Formula  Space group  Method  Result  lab value
MoF3  Cmmm  r2SCAN+U  crystal density 3.48 g/cm3; formation energy with respect to competing phases 60 meV per atom  MoF3 (hexagonal, R-3c): density 4.64 g/cm³ (298 K)
Ca-Ga-Sn compound CaGaSn  P6_3/mmc, No. 194  r2SCAN  crystal density 4.95 g/cm3; atomization energy per atom 3.32 eV atom⁻¹; electronic density of states at the Fermi level N(E_F) 0.10 per eV per atom  -